Calculated properties

formula & case & method & remark & log10 of the ratio of the uptake rate on Ru(0001) to that on Ta2O5 at 250 °C & log10 of the ratio of the uptake rate on Ru(0001) to that on Ta2O5 at 350 °C \\
\hline
bare Ru(0001) versus amorphous Ta2O5 with 4.7 OH per nm² & initial uptake of dicarbonyl(cyclopentadienyl)(ethyl)ruthenium with no inhibitor, precursor at 10 Pa & transition-state theory on optB88-vdW//r2SCAN+rVV10 (no better than guessing on published processes) & r2SCAN+rVV10 missed its lab check on sticking probabilities; first steps on ideal surfaces, not a film's selectivity; one patch of a glass that a learned potential made; the slab has a lower form; this approach missed its lab check on selectivity; uptake on Ru(0001) may be too high & 3.7 & 4.1 \\